compound  symmetry  system  theory  remark  result
C  #227  substitutional zinc atom, spin-1/2 defect with charge -1 in a roughly C_3v configuration  r2SCAN on HSE06 geometries  -  total spin population on the C atoms 0.87 electrons; total spin population on the Zn atoms 0.14 electrons
o-HfO₂  #29  zirconium–carbon complex (Zr_Hf–C_O), q = +1, S = 1/2, 4-fold coordinated O site with a mean Hf–O distance of 2.18 Å, approximate C1 symmetry  PBEsol on HSE06 geometries  the electron may be partly the host's own  total spin population on the C atoms 0.58 electrons; total spin population on the Hf atoms 0.12 electrons; total spin population on the O atoms 0.29 electrons; total spin population on the Zr atoms 0.00 electrons
4H-SiC  #186  pair made of a vanadium dopant on a silicon site and a chlorine dopant on a carbon site, 4H, charge -1, S = 3/2, hexagonal C and Si sites, approx. Cs symmetry  DD-PBE0 on HSE06 geometries  -  total spin population on the C atoms 0.21 electrons; total spin population on the Cl atoms 0.10 electrons; total spin population on the Si atoms 0.40 electrons; total spin population on the V atoms 2.29 electrons